First-principles data

- orthorhombic NiPS(010) [Pca21], 11.0 Å film: hybrid DFT (HSE06) calculated band-gap energy 0.00 eV
- rhombohedral Ti4MoC4N [R-3m], O substitutional on N, 1 in 4: HSE12 electronic DOS in a window of about ±0.4 eV centered on the Fermi energy 0.253 states/eV per atom
- Pd5SnGe [P4/mmm], Cd substituting for Sn, 1 in 4: DFT-PBEsol electronic DOS in a window of about ±0.4 eV centered on the Fermi energy 0.268 states/eV per atom
- tetragonal Ti2TaFe(110) [P4/mmm], 6.3 Å film: BEEF-vdW (remark: doubtful: it includes the strain energy of another functional's geometry) γ_surf 2.28 J m-2
- monoclinic ordered Cu2Hf0.5Zr0.5Te3 [Cm]: MACE-MPA-0 (machine-learned potential) speed of sound (shear waves, polycrystal) 1.614 km/s, Debye temperature (elastic) 181.1 K
- cubic Cs2NaCrF6(110) [Fm-3m], 12.2 Å film: DFT (r2SCAN) VBM depth below vacuum 5.13 eV
- tetragonal Sc3Zn2Ga(110) [P4/mmm], 7.0 Å film: vdW-DF3-opt1 workfunction 4.10 eV
- monoclinic ScSb3Se4Te2 [Cm]: rev-vdW-DF2 hole eff. mass (directional harmonic avg.) 0.652 m0